Simulation summary

We ran r²SCAN0 on CaMnF5 [C2/c, no. 15] (remark: not the ground state) and found that its computed energy gap between occupied and unoccupied states is 4.281 eV and its max. atomic spin moment m_s is 3.784 μ_B.

We ran hybrid DFT (HSE06) on Nb_Sn in rock-salt SnSe (substituted fraction x = 1/16) (remark: doubtful: the moment doesn't fit the electron count, so bands are partly filled on this k-mesh) and found that its computed energy gap between occupied and unoccupied states is 0.000 eV, its total spin moment m_s of the cell is 3.25 μ_B and its max. atomic spin moment m_s is 2.187 μ_B.

When neutral V_Ca in CaCuBi [Pnma, no. 62] (supercell of 24 atoms) is calculated with DFT-PBEsol, the computed energy gap between occupied and unoccupied states is 0.000 eV.

We ran DSH on Mo substituting for Nb in Ba2LaNbO6 [R-3] (1 in 4) and found that its computed energy gap between occupied and unoccupied states is 2.692 eV, its total spin moment m_s of the cell is 1 μ_B and its max. atomic spin moment m_s is 0.822 μ_B.